Calculated properties

At the DFT-r2SCAN level, Ni4La2GeP3 (P-4m2, No. 115) shows an a of 4.083 Å and a unit-cell edge length c of 9.431 Å.